Simulation summary

compound  method  remark  Allen-Feldman thermal conductivity at 300 K [W m⁻¹ K⁻¹]  heat diffusivity at 300 K [mm²/s]
amorphous Sb34As23Se43  r2SCAN+rVV10  a learned potential made the glass; this method failed its lab check; its conductivities tend to be low  0.165  0.122
amorphous Hf–La–Si–O–N (21.6 at.% Hf, 10.4 at.% La, 6.6 at.% Si, 40.6 at.% O and 20.9 at.% N)  r2SCAN+rVV10  a learned potential made the glass; this method failed its lab check; its conductivities tend to be low  0.705  0.313
amorphous GeAsSbTe (atomic ratio Ge:As:Sb:Te = 41:20:8:31)  r2SCAN+rVV10  a learned potential made the glass; this method failed its lab check; its conductivities tend to be low  0.172  0.125
amorphous C:H (60 at.% C and 40 at.% H, mass density 2.391 g cm⁻³)  r2SCAN+rVV10  a learned potential made the glass; the glass is under strong stress; this method failed its lab check; its conductivities tend to be low  1.48  0.748
amorphous GeSbTeSe (atomic ratio Ge:Sb:Te:Se = 28:5:24:43)  r2SCAN+rVV10  a learned potential made the glass; this method failed its lab check; its conductivities tend to be low  0.138  0.110
amorphous Hf40Zr35Al25 oxide  r2SCAN+rVV10  a learned potential made the glass; this method failed its lab check; its conductivities tend to be low  0.901  0.359
amorphous SiSe (atomic ratio Si:Se = 49:51)  r2SCAN+rVV10  a learned potential made the glass; this method failed its lab check; its conductivities tend to be low  0.198  0.153
amorphous GeAsSe (atomic ratio Ge:As:Se = 38:19:43)  r2SCAN+rVV10  a learned potential made the glass; this method failed its lab check; its conductivities tend to be low  0.184  0.126
amorphous Ga17.3Si9.8W6.8O66  r2SCAN+rVV10  a learned potential made the glass; this method failed its lab check; its conductivities tend to be low  0.519  0.268
amorphous Sn19.1Zn6.8In6.4Ga5.3O62.5  r2SCAN+rVV10  a learned potential made the glass; this method failed its lab check; its conductivities tend to be low  0.813  0.322
amorphous Sn14.3Si8.2Zr6.8In4.8O65.9  r2SCAN+rVV10  a learned potential made the glass; this method failed its lab check; its conductivities tend to be low  0.753  0.322
amorphous Sn23In12.4O64.6  r2SCAN+rVV10  a learned potential made the glass; this method failed its lab check; its conductivities tend to be low  0.803  0.326
amorphous Ti30.8Bi3O66.2  r2SCAN+rVV10  a learned potential made the glass; this method failed its lab check; its conductivities tend to be low  1.09  0.419
amorphous Si19.3Ca8.3B5.3Al4.9O62.2  r2SCAN+rVV10  a learned potential made the glass; this method failed its lab check; its conductivities tend to be low  0.811  0.437
amorphous Si25.4Ba9.2Al2.2O63.2  r2SCAN+rVV10  a learned potential made the glass; this method failed its lab check; its conductivities tend to be low  0.595  0.353
amorphous Ge21Sn6Te38Se35  r2SCAN+rVV10  a learned potential made the glass; this method failed its lab check; its conductivities tend to be low  0.127  0.106
amorphous La–Zr–O–N (19.8 at.% La, 19.8 at.% Zr, 42.2 at.% O and 18.1 at.% N)  r2SCAN+rVV10  a learned potential made the glass; this method failed its lab check; its conductivities tend to be low  0.767  0.358
amorphous Ta18.7Hf5.1Ge3.3Si3O69.8  r2SCAN+rVV10  a learned potential made the glass; this method failed its lab check; its conductivities tend to be low  0.627  0.295
amorphous Hf18.5Ba15.4Ti4.6O61.5  r2SCAN+rVV10  a learned potential made the glass; this method failed its lab check; its conductivities tend to be low  0.566  0.274
amorphous SiN0.538 (mass density 2.270 g cm⁻³)  r2SCAN+rVV10  a learned potential made the glass; this method failed its lab check; its conductivities tend to be low  0.768  0.465
amorphous In24Al13Zn3.7O59.3  r2SCAN+rVV10  a learned potential made the glass; this method failed its lab check; its conductivities tend to be low  0.771  0.312
amorphous GeSiTeSe (atomic ratio Ge:Si:Te:Se = 44:23:20:13)  r2SCAN+rVV10  a learned potential made the glass; this method failed its lab check; its conductivities tend to be low  0.212  0.146
amorphous Hf55Ta45 oxide  r2SCAN+rVV10  a learned potential made the glass; this method failed its lab check; its conductivities tend to be low  0.758  0.315
amorphous Ti16.7Zr12Si4.7O66.7  r2SCAN+rVV10  a learned potential made the glass; this method failed its lab check; its conductivities tend to be low  1.04  0.419